Simulation summary

- ScCr₂AlO₆ (space group No. 146): MGGAC maximum atom-resolved spin moment 2.876 μ_B
- Na₅MoNO₄ (space group No. 63), nitrogen-site carbon, 1 out of 4: DFT-HSE06 (remark: doubtful: differences from other cells or methods may come from unequal k-meshes, smearings or other settings) maximum atom-resolved spin moment 0.378 μ_B
- ordered W₀.₄Mo₀.₆Se₂, selenium-site phosphorus (site 2 of 5) in a sheet, 1 out of 20: TASK (remark: doubtful: the result may have an error that comes from the set-up or the analysis) maximum atom-resolved spin moment 0.208 μ_B
- Zr2CoS4 (space group Cm): DFT-HSE06 maximum atom-resolved spin moment 1.660 μ_B
- MnAu₃, (0001) film, thickness t ≈ 9 Å: DFT-PBEsol (remark: not the ground state) maximum atom-resolved spin moment 4.212 μ_B
- HFeO₂ (space group No. 1): rev-vdW-DF2+U maximum atom-resolved spin moment 4.227 μ_B; vs expt.: HFeO2 (α (goethite), Pnma): ordered moment = 4 μB (for Fe)
- Gd2NCl3 (space group Pbcn): mBEEF maximum atom-resolved spin moment 6.835 μ_B
- Pb₂FeBiO₆ (space group No. 12), (010) face, film thickness 5.7 Å: DFT-r2SCAN (remark: not the ground state) maximum atom-resolved spin moment 2.101 μ_B
- Ag₂CdSnSe₄ (space group No. 121), selenium-site bismuth, 1 out of 20: HISS maximum atom-resolved spin moment 0.334 μ_B
- wurtzite manganese telluride, (112̄0) face, film thickness 8.9 Å: DFT-r2SCAN (remark: not the ground state) maximum atom-resolved spin moment 4.485 μ_B
- K₂Na₂SSe (space group No. 99), sulfur-site arsenic, 1 out of 4: r2SCAN+rVV10 (remark: doubtful: differences from other cells or methods may come from unequal k-meshes, smearings or other settings) maximum atom-resolved spin moment 0.561 μ_B
- chromium dioxide (space group No. 62), oxygen-site sulfur (site 2 of 2), 12.5% S substitution: M06-SX maximum atom-resolved spin moment 2.800 μ_B
- La₃NbO₇ (space group No. 63), lanthanum-site cerium (4-fold site), 1 out of 12: DFT-r2SCAN maximum atom-resolved spin moment 0.934 μ_B
- CsNiBr3 (space group P63/mmc): r2SCAN+rVV10 maximum atom-resolved spin moment 1.554 μ_B
- ReCr₂O₆ (space group No. 136), (100) face, film thickness 4.5 Å: r2SCAN+rVV10 maximum atom-resolved spin moment 2.444 μ_B
- monoclinic FeAsO4 (space group P21/c), (010) surface, 12.2 Å film: r2SCAN+rVV10 (remark: not the ground state) maximum atom-resolved spin moment 3.965 μ_B